When ordered AgIn0.5Ga0.5O2 [P-3m1] is calculated with DFT-r2SCAN, the static εr is 10.